Simulation summary

1. ordered In0.25Ga0.25Al0.5Sb [P3m1, #156]: PET-MAD-S 1.6 (machine-learned potential) lowest optical phonon frequency at Γ (imaginary shown as negative) 33.51 cm^-1
2. ordered Zr0.5Hf0.5O2 [P-4m2, #115]: HSE06@PBE calculated E_gap 6.26 eV
3. ordered Ba0.5Ca0.5FBr [R3m, #160]: PBE+D3 (remark: without LO-TO splitting) highest-frequency Γ mode without LO–TO splitting 300 cm^-1
4. ordered Cd1.5Mg0.5CoO3 [P31m, #157]: r²SCAN (remark: not the ground state) net magnetic moment μ 0.50 Bohr magnetons per atom